Calculated properties

NaCl-type SnS; DFT-HSE06 (remark: without spin-orbit coupling); calculated electronic band gap: 0.00 eV; vs expt.: SnS (orthorhombic, Pnma): band gap = 1.1 eV (approximate)